Simulation summary

elementary step MoO2F* → MoO2* + F* on C-covered Mo(110) with 7.1 preadsorbed C atoms per nm², A = 1.12 nm² | optB88-vdW//rev-vdW-DF2 (remark: the same calculation in rev-vdW-DF2 missed its lab check on clean surfaces' barriers; the surface itself rearranges; the layer rearranges into a higher form than its reference, and a lower one may exist; the layer has a lower arrangement that the search missed; the barrier may be too high, as the path starts above the reactants' lowest state; the search may have missed a lower arrangement of the layer; may include a further rebuilding of the surface; DFT didn't follow the whole path) | reverse activation energy relative to the separately adsorbed products: 1.64 eV
cleavage of CH4* into CH3* and H* on Rh(111) with 7.9 CH3 per nm² preadsorbed, A = 1.01 nm² | r2SCAN+rVV10//rev-vdW-DF2 (remark: the same calculation in rev-vdW-DF2 missed its lab check on clean surfaces' barriers; the layer rearranges into a higher form than its reference, and a lower one may exist; the barrier may be too high, as the path starts above the reactants' lowest state; the search may have missed a lower arrangement of the layer; the slab's lower magnetic state isn't used) | reverse activation energy relative to the separately adsorbed products: 0.37 eV